Ni-Au-In compound Ni$_{2}$AuIn$_{2}$ (space group P3m1, no. 156), P = 16 GPa
functional: PBEsol
mean atomic volume: 15.0 Å³ per atom

Ti-Ni-Pt compound TiNi$_{2}$Pt (space group P4/mmm, no. 123), +3% (001) biaxial strain
functional: r2SCAN
a-axis lattice constant: 3.822 Å
unit-cell edge length c: 3.576 Å
density: 11.46 g/cm^3
average distance from each atom to its closest neighbor: 2.617 Å
shortest Ti–X distance (X in the first shell): 2.617 Å
first-shell Ti bond distance (max.): 2.702 Å

copper cadmium tin oxide (CuCdSn$_{4}$O$_{6}$) (space group Pm, no. 6)
functional: r2SCAN
density: 5.790 g/cm^3
average distance from each atom to its closest neighbor: 2.087 Å
a-axis lattice constant: 5.666 Å
unit-cell edge length b: 3.981 Å
unit-cell edge length c: 9.502 Å
cell angle beta (conventional cell): 92.18 degrees

Ba-Fe compound Ba$_{4}$Fe (space group Pm$\bar{3}$m, no. 221)
functional: MS-B86bl
density of electronic states g(E) within roughly 0.2 eV on either side of the Fermi level: 0.832 states/eV per atom
spin polarisation in the vicinity of the Fermi level: -4.44 %
largest on-site spin moment: 2.693 μB

Hf4NbS8Te2 (space group P3m1), -1% uniaxial strain along [11-20]
functional: r2SCAN+rVV10
mean atomic volume: 23.2 Å³ per atom

lithium tantalum oxide (LiTaO$_{2}$) (space group P6$_{3}$/mmc, no. 194)
functional: HSE12
calculated electronic band gap: 2.95 eV

beta-Al2TiO5 (space group Cmcm), +2% uniaxial strain along [001]
functional: r2SCAN
first-shell O bond distance (max.): 2.176 Å
mean strain normal to the load axis: -0.477 %

C$_{4}$H$_{6}$N$_{4}$O$_{3}$Se$_{2}$ (space group P$\bar{1}$, no. 2)
functional: HSE06+D3(BJ)
calculated lowest direct band-gap energy E$_{dir}$: 4.304 eV

CrSi2-type TaGe$_{2}$
functional: PBEsol
formation energy from the elements: -0.32 eV per atom

iridium germanide (Ir$_{7}$Ge) (space group Fm$\bar{3}$m, no. 225)
functional: SevenNet-l3i5 (machine-learned potential)
formation energy from the elements: -0.03 eV per atom

Fe-Tl-Cd compound Fe$_{3}$TlCd$_{2}$ (space group P4/mmm, no. 123)
functional: LDA
net spin moment: 1.21 Bohr magnetons per atom

CsRb$_{2}$I$_{3}$Br$_{6}$ (space group C2/m, no. 12)
functional: r2SCAN
formation energy from the elements: -1.23 eV per atom